According to B3LYP-D4/C-PCM, the second transition state in the aqueous cleavage of the Si-N bond of Si(OH)$_{3}$-NHSi(NH$_{2}$)$_{3}$ (a silicon nitride cluster model) by HF with H$_{3}$O⁺ (3 further explicit waters, etchant at 1 mol/L, its parts already together, associative path; at this point: H transfer) has a Si–N(leaving group) distance of 1.822 angstrom and a magnitude of the unstable-mode frequency of 965 cm-1.
According to PBEsol, a lone W adatom on the Mn-alloyed Ta(110) surface, with Mn in 25% of top-layer sites (remark: a lower site may have been missed; the clean slab's structure differs between functionals; the added element's arrangement is assumed) has a shortest interatomic distance to Ta at the top of the lowest hopping barrier of 2.39 angstrom, a vertical distance above the clean surface's outermost atom at the saddle of the minimum-barrier hop of 1.81 angstrom, a Bader charge at the transition state for the most favourable hop of -0.46 e and an unsigned Hirshfeld spin moment of the adatom in the transition state for the easiest hop of 0.22 μ_B.
At the PBEsol level, the band of the C-H stretch of CH bonded to two C and Hf (4 modes per cell) at the reacting site after the step O-H* + Hf(MeCp)2Me(OMe) → O-Hf(MeCp)Me(OMe)* + MeCpH on α-cristobalite SiO2(101) with 4.9 single silanols per nm² (1.6 nm² cell) (remark: not checked against measurements; the product may have lower forms) shows an infrared band strength per cell for out-of-plane polarisation of 4.4 km/mol.
According to HISS, interstitial O atom in the vicinity of the a-HfO$_{2}$/a-InGaZnO$_{4}$ interface (1.1 Å into the amorphous InGaZnO4 from interface 1, bonded to 1 Hf + 1 O + 1 Zn at charge +2, bonded to 2 In + 1 Zn at charge -2, Fermi level at the VBM of amorphous InGaZnO4, against O2 molecules) (remark: one site in one model; includes a wider rearrangement of the stack; the defect moves or rebonds away from this site; not converged with the cell's size; not checked against measurements) has a ΔH$_{f}$ (q = +2) of -2.83 eV, a ΔH$_{f}$ (q = -1) of 2.03 eV and a ΔH$_{f}$ (q = -2) of 4.41 eV.
According to HSE06, Zn at the Mg position in magnesium oxide (space group #225) (charge +1, spin 1/2, about D2h symmetry, nucleus: Mg with 6 O at 2.06 to 2.23 Å, 2.23 Å from the atom with the most spin, mean of 2 alike) (remark: the isotropic part lacks core polarization) has an isotropic hyperfine constant a(²⁵Mg) of 1.59 MHz and a b(²⁵Mg) = (A∥ − a)/2 of -0.28 MHz.
According to ωB97M-V//ωB97X-D3(BJ), the gas-phase dissociation Ru(acac)2(cod)⁺ → Ru(acac)(cod)⁺ + acac (acac: acetylacetonato, cod: 1,5-cyclooctadiene) (remark: not checked against measurements) has a dissociation energy at 0 K of 3.05 eV.
According to ωB97X-D3(BJ), the reactant complex of the gas-phase abstraction Ni(tmeda)Cl2 + OH → Ni(CH3N(CH2)CH2CH2N(CH3)CH3)Cl2 + H2O (doublet; tmeda: tetramethylethylenediamine) (remark: spin-contaminated) has a molar entropy at 298 K and 1 bar referenced to the isolated reactants of -176.5 J/(mol K), an internuclear distance R(Ni–O) of the additional bond between the two reactant fragments of 1.81 angstrom, a bond order (Mayer) of the additional Ni···O bonding interaction between the reactants of 0.91, a net Hirshfeld charge on the first reactant moiety of 0.22 e and a spin density summed over the first reactant's atoms of 1.04.
According to r2SCAN, a Si-centred dangling bond with mixed Si₂O back-bonding near SiO$_{2}$ on Si-strained Si$_{0.75}$Ge$_{0.25}$(001) (0.7 Å into the Si0.75Ge0.25 from interface 2, total charge 0, reaction: Si• + H2 → Si-H + H) (remark: one path at one site in one model; the same calculation in HSE06 missed its lab check) has an asymptotic reaction energy (separated reactants to separated products) of 1.31 eV.
According to HSE06-D3//r²SCAN+rVV10, hexafluorobutadiene adsorbed on bare In0.5Ga0.5As(110) (coverage 0.69 per nm², intact) (remark: the same calculation in r2SCAN+rVV10 missed its lab check; the alloy is an ordered stand-in) has an adsorption energy (negative if bound) of -1.15 eV.
According to DD-RSH-CAM, B on O's site in B-Ta2O5 (space group C2/c) (on the 8f site with 2 Ta neighbours at a mean 1.92 Å) (remark: this charge state isn't settled) has a nearest-neighbor B-O distance (charge state -2) of 1.43 angstrom, an off-center displacement of B (charge state -2) of 1.31 angstrom, a nearest-neighbor B-O distance (charge state -3) of 1.44 angstrom and an off-center displacement of B (charge state -3) of 1.36 angstrom.
According to HSE06-D3(BJ)//r²SCAN+rVV10, the reaction Al(OiPr)2* + F* → Al vacancy + AlF(OiPr)2(g) at a top Al atom (originally bonded to 5 F) on α-AlF$_{3}$(01$\bar{1}$2) at its fivefold-coordinated site (1.92 nm² cell) (remark: not checked against measurements; a state may be metastable) has a ΔE$_{des}$ of the etch product of 5.17 eV.
At the r²SCAN with HSE06 band edges + a polaron self-interaction correction level, Hf on In's site in InAl3P4 (space group P-43m) (an ordered alloy, in the growth that favours it most, with chemical potentials relative to the elements of -2.12 eV for Hf and 0 eV for In) (remark: not checked against measurements) shows a charge-state 0 formation energy (E$_{F}$ at the VB maximum) of 2.63 eV.
At the PBE0-D3(BJ)/SMD//B3LYP-D4 level, the reaction in which HF$_{2}$⁻, accompanied by NH$_{4}$⁺, splits the Si–N bond of the silicon nitride model fragment Si(NH$_{2}$)$_{2}$F-NHSiH$_{3}$ in an aqueous medium (3 further explicit waters, etchant at 1 mol/L, its parts already together, an alternative to the lowest path found, associative path) (remark: this method missed its lab check; ωB97M-V's Si-N barriers are far below those from measured etch rates) shows a Gibbs free energy of activation ΔG‡ at 25 °C for the greatest climb from the reactants or any previously reached minimum of 57.7 kJ mol⁻¹.
According to r²SCAN with semicore states, an In atom (bonded to 5 O at 2.06 to 2.19 Å) in non-crystalline In-Zn oxide of metal composition In:Zn = 1:1 (defect-free, quenched sample 7) (remark: such values missed their lab check, which had only other elements; a learned potential made the glass; the sign means little, as η is near 1) has a ¹¹⁵In quadrupolar coupling constant C_Q of 100 MHz.
At the harmonic transition-state theory on rev-vdW-DF2 level, the reaction RuCp2* → Ru(Cp)* + (Cp)* on Ru(10-15) precovered with 8.9 O per nm² (1.69 nm² cell) (remark: this method missed its lab check on clean surfaces' barriers; the layer has a lower arrangement that the search missed; the layer rearranges into a higher form than its reference, and a lower one may exist; the search may have missed a lower arrangement of the layer; may be too fast, as any rise to the separated fragments isn't counted) shows a log10 of the reactive sticking coefficient at 300 °C, neglecting site blocking by the layer of 0.0.
At the LC-ωPBE-D3(BJ)/SMD//B3LYP-D4 level, rupture of the Si–O linkage of Si(OH)F$_{2}$-OSi(OH)$_{3}$ (a molecular model of SiO$_{2}$) on attack by HF together with H$_{3}$PO$_{4}$ in water (3 further explicit waters, etchant at 1 mol/L, its parts already together, associative path) (remark: this method missed its lab check; in ωB97M-V/SMD it lies below a neighboring minimum, so is no barrier from that side) shows a ΔG of TS2 vs. separated reactants (H transfer, 25 °C) of 36.1 kJ mol⁻¹.
According to HISS, a defect pair of O at the C position and a H interstitial in 4H-silicon carbide (space group #186) (on the quasi-cubic site of C, net spin 0 μB at charge +1 and 1 μB at charge 0, in a metastable form at charge +1) has a generalised configuration coordinate offset ΔQ between the +1 and 0 charge states of 1.37 amu^½ Å and a maximum ionic displacement between the +1 and 0 charge states of 0.29 angstrom.
According to binary-encounter-Bethe (BEB) theory on G0W0 levels//ωB97X-D3(BJ), gaseous NiCl2(OH2) (name: aquadichloronickel) (remark: not checked against measurements) has a Maxwellian EII rate coefficient at kT_e = 2 eV of 2.5e-16 m³/s, a Maxwellian EII rate coefficient at kT_e = 3 eV of 2.2e-15 m³/s, a Maxwellian EII rate coefficient at kT_e = 5 eV of 1.5e-14 m³/s and a Maxwellian EII rate coefficient at kT_e = 10 eV of 8.1e-14 m³/s.
At the r²SCAN on HSE06 geometries level, a Cr substitutional in diamond (carbon) (charge -1, spin 1/2, about D2d symmetry, nucleus: C with 4 C at 1.53 to 1.55 Å, 3.91 Å from the atom with the most spin, mean of 4 alike) (remark: in a test radical the isotropic part was over 25% off the all-electron value) shows a ¹³C isotropic hyperfine parameter a$_{iso}$ of 1.38 MHz and a dipolar ¹³C hyperfine coupling constant T (A∥ = a$_{iso}$ + 2T) of 0.48 MHz.
At the RPBE//rev-vdW-DF2 level, the reaction MoH2(EtCp)2* → MoH(EtCp)2* + H* on Mo(110) precovered with 9.1 H per nm² (1.75 nm² cell) (remark: an adsorbate's ring lies on the surface, and has nearly left its metal) shows an activation energy (E$_{a}$) relative to the adsorbed reactant state of 0.29 eV.
At the rev-vdW-DF2 level, atomic F on the Si/Ti-terminated C54-TiSi2(131) surface (axes a < b < c, the most weakly bound atom of an adsorbed layer of 9.5 F atoms/nm² (7 per cell), with the others left on the surface, most stable site) (remark: metastable, as a structure with a displaced host atom lies lower) shows a F local vibrational mode (LVM) frequency, lowest of three, host frozen of 116 cm-1, a frequency ν of the second stiffest of the three localized F modes with the host held fixed of 187 cm-1 and a vibrational wavenumber of F in the frozen host (highest of its three modes) of 611 cm-1.
At the HSE06 ΔSCF on r²SCAN+rVV10 geometries level, a C atom (in C5H5Ni; bonded to H, 2 C and Ni; one of 5 alike) of the adsorbed product of the step Si-H* + NiCp2 → Si-Ni(C5H5)* + CpH on Si(100)-(2×1) with two H atoms per dimer, one at each end (coverage 0.85 per nm²) (remark: its lab check passed, but had no case like this; the product may have lower forms; less sure, as electrons probably drifted into a level that the hole pulls down) shows an E$_{B}$(C 1s) (adsorbate-free surface E$_{vac}$ = 0, calibrated to one experimental line) of 289.24 eV.
At the r2SCAN level, Mg at the coincidence boundary between Ru (0001) and 3C-SiC (111) terminated by Si (substituting for Ru 1.2 Å from the interface plane, one solute atom per 0.76 nm², matched at 4:3 surface cells, rotated by 30°, SiC strained by 1.4% and 1.4%) (remark: not checked against measurements; an idealized interface, with no sites tried inside the SiC) shows a segregation energy ΔE$_{seg}$ from a bulk Ru substitutional site (negative if bound) of -0.53 eV.
According to HSE06 on r²SCAN geometries, a Zn atom (bonded to 3 O; to 4 O without the defect; 2.29 Å from the defect) at an O vacancy holding one H (charge -1; as H on metal; the missing O was bonded to 4 Zn; nearest metals Zn at 1.7 Å, Zn at 2.0 Å, Zn at 2.3 Å, Zn at 2.7 Å and Zn at 3.3 Å) in non-crystalline Ga-Zn oxide of metal composition Ga:Zn = 1:2 (remark: such values missed their lab check; a learned potential made the glass; it may ionize in a larger cell; metals trap two of the electrons, and in HSE06 such forms are almost never as stable as charge +1; includes a lasting rearrangement of the glass) has a QCC C_Q for Zn-67 of 46.8 MHz.